First-principles data

formula & functional & remark & formation energy relative to CH4(g) and H2(g) [eV] \\
\hline
CHCCCHC adsorbed on the Ir (100) facet & rev-vdW-DF2 & this method missed its lab check & 5.42 \\